DFT (LDA) predicts that Mo1 S3 Se1 Ta1 [#156] (uniaxial [1-100] strain of -1%) has a density of states N(E) averaged over approximately EF ± 0.2 eV of 0.442 states/eV per atom, a strain energy per atom of 1.120 meV/atom and a stress along the uniaxial loading direction (positive for tension) of -1.898 GPa.

DFT (PBEsol) gives barium iron tantalum oxide (Ba2FeTaO6) [#123] (uniaxial [110] strain of -1.5%) (remark: not the ground state) a density of states N(E) averaged over approximately EF ± 0.2 eV of 0.237 states/eV per atom, a spin polarization near EF of -50.96 %, a maximum local spin moment of 3.244 μ_B, a strain energy per atom of 2.309 meV/atom and a stress along the uniaxial loading direction (positive for tension) of -3.749 GPa.

DFT (PBEsol) predicts that AuBiS2 [P3m1] has a density of states N(E) averaged over approximately EF ± 0.2 eV of 0.260 states/eV per atom and a mean Fermi velocity ⟨vF⟩ of 5.255 10⁵ m/s.

DFT (PBE) predicts that TiTaRu2Si4 [P2/m] has a density of states N(E) averaged over approximately EF ± 0.2 eV of 0.522 states/eV per atom.